Computed values

Ti₂CN (I4₁/amd, no. 141), interstitial Cl atom (Clᵢ), Cl replaces C and the displaced C goes off-lattice (lowest-energy site), neighbours 6 Ti/8 N/1 C | r2SCAN meta-GGA | shortest Cl-Ti distance: 2.36 Å | shortest Cl-N distance: 2.97 Å | shortest Cl-C distance: 3.02 Å | distance of Cl from the nearest ideal C site (a vacated one): 0.05 Å
Si(100)-(2×1), with one F on each dimer atom, surface Si atom (bonded to F and 3 Si, and to N of the adsorbate; 1.1 Å below the adsorbate-free surface's top heavy atom) beside intact adsorbed Sn(NMe2)4, coverage 0.85 per nm² | HSE06 ΔSCF on r²SCAN+rVV10 geometries (remark: its lab check passed, but had no case like this; at best metastable, as a reacted form is lower) | core-level Si 2p3/2 binding energy (from the vacuum level of the adsorbate-free surface, calibrated to one measured line): 107.11 eV | core-level Si 2p3/2 binding-energy shift (relative to the substrate's own line): 1.39 eV
non-crystalline In–Ga–Zn oxide with [In]:[Ga]:[Zn] = 1:4:1, mean spectrum of 8 random O atoms, defect-free, melt-quenched sample 7, broadened by 1 eV, energy scale aligned to the experimental peak of ZnO | r²SCAN with a full core hole (remark: such values missed their lab check; a learned potential made the glass) | onset of the O K-edge absorption (where the cross-section reaches 0.25 Mb): 532.27 eV | centroid of the O K-edge absorption (over 528 to 548 eV): 538.71 eV | peak energy of the O K-edge absorption (the only peak): 535.0 eV
TiB2 (P6/mmm), Ge migration by the vacancy mechanism, on Ti's site, paired with a vacancy of Ti | optB86b-vdW on r²SCAN geometries (remark: not checked against measurements; may not be converged with the cell's size) | solute-vacancy binding energy (positive if they attract): 0.66 eV
amorphous InGaO_x (In/Ga = 3/1), Ga atom (bonded to 4 O; 2.95 Å from the defect) at an O vacancy (charge +2; the missing O was bonded to 3 In; nearest metals In at 2.4 Å, In at 2.6 Å, In at 2.8 Å, In at 2.8 Å and Ga at 2.9 Å) | LAK on r²SCAN geometries (remark: such values missed their lab check; a learned potential made the glass) | quadrupole coupling C_Q of ⁷¹Ga: 7.9 MHz
KNbO₃(001) thin-film capacitor (polar tetragonal P4mm phase) with VN(001) electrodes at zero bias (short circuit), 17 cation planes thick, ending in KO, rock-salt VN strained to fit the film, started as one domain, polarity named as it started | RPBE on r²SCAN+rVV10 geometries (remark: the same calculation in HSE06 missed its lab check; the film split into two opposed domains, so its polarization and field are only means; carriers spilled into the film in r2SCAN+rVV10, so barriers and fields reflect a pinned band edge, not the interface; rough, as the potential in the film isn't linear) | electron barrier (interface that the polarization points away from): -0.53 eV | electron barrier (interface that the polarization points toward): -0.56 eV | hole barrier (interface that the polarization points away from): 2.13 eV | hole barrier (interface that the polarization points toward): 2.15 eV
the reactant complex of the gas-phase oxidative addition IrCl3 + SiH2Cl2 → IrH(SiHCl2)Cl3, triplet | ωB97M-V//ωB97X-D3(BJ) (remark: not checked against measurements; strong spin-orbit coupling is left out) | enthalpy at 298 K relative to the separated reactants: -67.3 kJ/mol
α-AlF3(01-12) at its fivefold site, ligand transfer F* + Al(C2H5)3 → C2H5* + AlF(C2H5)2, which hands C2H5 to a top Al atom (originally bonded to 5 F), 1.92 nm² cell | r²SCAN+rVV10 (remark: not checked against measurements; the product has a lower form) | reaction energy (from the most strongly bound state found to the separated products): 3.50 eV
the aqueous reaction CH3C(O)OOH + SiF(OH)2(GeH3) → CH3COOH + SiF(OH)2(OGeH3), undissociated molecules at 1 mol/L in pure water, no explicit solvent | r²SCAN-D4/SMD//B3LYP-D4 (remark: checked against only a few measurements) | Gibbs energy of reaction at 25 °C: -456.6 kJ/mol
hydroxylated (0001) slab of wurtzite ZnO (bridging OH: 5.6 nm⁻²), C atom (bonded to 2 H, C and Zn) of intact adsorbed ZnEt2, adsorption density 0.92 nm⁻² | PBEsol ΔSCF on r²SCAN+rVV10 geometries (remark: its lab check passed, but had no case like this; the slab has an unscreened polarization field; the slab's own field lowers the top's lines by roughly 0.2 eV against the substrate's; at best metastable, as a reacted form is lower; a bond of the surface opens) | core-level C 1s binding energy (from the vacuum level of the adsorbate-free surface, calibrated to one measured line): 287.32 eV
bond-breaking step that turns adsorbed CH₃CO into adsorbed CH₂CO plus hydrogen adatom on Al/Ru-terminated RuAl(110) | harmonic transition-state theory on optB88-vdW//rev-vdW-DF2 (remark: the same calculation in rev-vdW-DF2 missed its lab check on barriers) | log10 of the forward rate constant in s⁻¹ (200 °C): 7.7 | log10 of the forward rate constant in s⁻¹ (300 °C): 8.6 | log10 of the forward rate constant in s⁻¹ (400 °C): 9.2 | log10 of the backward rate constant in s⁻¹ (300 °C, per site at unit coverages): 8.6
C₂H₂* → 2CH* step on Si-terminated Mo₃Si(110) + 11.8 N/nm², surface cell area 1.35 nm² | harmonic transition-state theory on optB88-vdW//rev-vdW-DF2 (remark: the same calculation in rev-vdW-DF2 missed its lab check on clean surfaces' barriers; the surface itself rearranges; the layer rearranges into a higher form than its reference, and a lower one may exist; the layer has a lower arrangement that the search missed; the layer rearranges into a lower form than its reference; may include a further rebuilding of the surface) | log10 of the forward rate constant in s⁻¹ (200 °C): -2.0 | log10 of the forward rate constant in s⁻¹ (300 °C): 0.6 | log10 of the forward rate constant in s⁻¹ (400 °C): 2.4 | log10 of the backward rate constant in s⁻¹ (300 °C, per site at unit coverages): -3.4
the second transition state in the aqueous cleavage of the Si-H bond of Si(SiH3)F2-H (a cluster model of silicon) by water (helped by NH3), 3 further explicit waters, etchant at 1 mol/L, associative path; at this point: Si-H breaks and H transfer | ωB97M-V/SMD//B3LYP-D4 | Si-H Wiberg bond order (bond to the leaving group): 0.25 | intrinsic atomic orbital charge on the central Si: 1.52 e | intrinsic atomic orbital charge on the leaving H: -0.29 e
amorphous phase of In₂O₃, one H2 molecule | PBE0-D3(BJ) on r²SCAN+rVV10 geometries (remark: not checked against measurements; a learned potential made the glass; for the intact gas, which may also react with the glass) | solution energy at the lowest site (from the free gas, negative if bound, median over 5 cells): 0.29 eV
single Bi adatom at a close-packed step of Ta(110) | r²SCAN+rVV10 (remark: this method missed its lab check on barriers; the program warned about an electronic state; the slab's magnetism may be an artefact) | hopping barrier on the upper terrace: 0.295 eV | barrier for descending the step by a hop, from its upper edge: 0.899 eV | Ehrlich-Schwoebel barrier by a hop (descent saddle less terrace saddle): 0.633 eV | barrier for descending the step by exchange, from its upper edge: 0.937 eV | Ehrlich-Schwoebel barrier by exchange (descent saddle less terrace saddle): 0.670 eV
Ar diffusion along the coincidence interface of Rh(111) with Al-terminated α-Al2O3(0001), matched at 3:1 surface cells, rotated by 30°, Al2O3 strained by -2.2% and -2.2% | RPBE (remark: the same calculation in r2SCAN missed its lab check; an idealized interface; the cell's two interfaces act on each other across the thin layer) | migration barrier of the pair of substitutional Ar and a vacancy on Rh sites (along [-101]): 2.07 eV | migration barrier of the pair of substitutional Ar and a vacancy on Rh sites (along [1-21]): 2.07 eV
V_O near the a-Al₂O₃/a-SiO₂ interface, 6.1 Å into the amorphous SiO2 from interface 1, total charge 0, reaction: among the atoms of Si-Si + HF, a step that breaks F-H and forms Si-H and Si-F | HSE06 hybrid DFT (remark: one path at one site in one model; a more direct path may be much lower; may include a change elsewhere in the stack; not checked against measurements) | energy of the transition state relative to the neutral site alone and HF in the gas: -0.02 eV
anatase TiO2 (I41/amd), Sn on Ti's site, net spin 1 μB at charge +1 and 0 μB at charge 0 | HSE06 hybrid DFT (remark: from an extrapolated curve; such values missed their lab check) | relaxation energy (charge +1, from the geometry of charge 0): 1.05 eV | Huang Rhys factor (charge +1, from the geometry of charge 0): 24
wurtzite GaN (P63mc), Cd on Ga's site, charge 0, spin 1/2, about Cs symmetry, nucleus: Ga with 4 N at 1.93 to 1.94 Å, 1.94 Å from the atom with the most spin, mean of 2 alike | PBEsol on HSE06 geometries | quadrupole coupling eQVzz/h of ⁶⁹Ga: 7.70 MHz | net spin on the atom (in its Voronoi cell): 0.000 electrons
amorphous InZnO_x (In/Zn = 1/5), O atom (bonded to 1 In and 3 Zn; 2.84 Å from the defect) at interstitial H (charge -1; as a hydroxyl; nearest metals Zn at 2.3 Å, Zn at 2.3 Å, Zn at 2.6 Å, In at 2.6 Å and In at 2.6 Å) | LAK on r²SCAN geometries (remark: such values missed their lab check; a learned potential made the glass; metals trap two of the electrons, and in HSE06 such forms are almost never as stable as charge +1) | quadrupole coupling C_Q of ¹⁷O: -2.73 MHz
gaseous HfCl4(NCMe), name: (acetonitrile)tetrachlorohafnium | B2GP-PLYP-D3(BJ)//ωB97X-D3(BJ) (remark: not checked against measurements) | anion vertical detachment energy (the anion is rearranged): 3.47 eV
tantalum impurity at a Σ13 (431)/[-111] symmetric tilt grain boundary in face-centered cubic copper, replacing Cu, 1.02 solute atoms per nm² | r²SCAN + Landauer transport (remark: this method missed its lab check on pure metals' clean boundaries; may not be converged) | specific resistance added to the clean boundary's: 0.189 fΩ m² | specific resistance: 0.330 fΩ m² | mean electron reflection probability: 27.6 % | Landauer conductance per area: 0.8374 ×10¹⁵ S/m²
α-cristobalite SiO₂(101) surface with 4.9 single silanols/nm², etch step (*O)SiF2(CH3) + HCl(g) → *OH + SiClF2(CH3)(g) (HCl breaking the last Si-O back bond), 1.63 nm² surface cell | RPBE//r²SCAN+rVV10 (remark: r2SCAN+rVV10 missed its lab check on barriers) | activation barrier (from the adsorbed state): 1.35 eV | transition-state energy (relative to the separated reactants): 1.33 eV | reverse barrier (from the adsorbed products): 1.10 eV | overall barrier (largest rise from any state to a later one, desorption included): 1.35 eV
the aqueous cleavage of the Si-F bond of Si(OH)3-F by water (helped by F⁻), 3 further explicit waters, etchant at 1 mol/L, associative path | ωB97M-V/C-PCM//B3LYP-D4 (remark: this method missed its lab check) | Gibbs energy of the product complex relative to the separated reactants (25 °C): 1.6 kJ/mol